With MACE-MPA-0 (machine-learned potential), we obtain for Al4CoRu2 [R-3m] an incompressibility of 159 GPa.